Simulation summary

compound & case & method & remark & result \\
\hline
fluorinated α-Al$_{2}$O$_{3}$(0001), θ(F) = 15.3 nm⁻² & reaction Al* + 3 F* + 3 Hacac(g) → Al vacancy + Al(acac)3(g) + 3 HF(g) at a top Al atom (originally bonded to 3 O and 3 F), 1.37 nm² surface cell & rev-vdW-DF2//r2SCAN+rVV10 & r2SCAN+rVV10 missed its lab check on which materials etch & overall energy of reaction per atom etched 3.11 eV \\
system of two uncharged Cl atoms in free space & pair energy minus the sum of the isolated-atom energies, lowest state found & scalar-relativistic PBE0 & not checked against measurements & interatomic potential energy U(r) at r = 1 Å 76.96 eV; interatomic potential energy U(r) at r = 1.1 Å 46.73 eV; interatomic potential energy U(r) at r = 1.2 Å 27.52 eV; interatomic potential energy U(r) at r = 1.3 Å 15.44 eV; interatomic potential energy U(r) at r = 1.4 Å 7.898 eV; interatomic potential energy U(r) at r = 1.5 Å 3.237 eV \\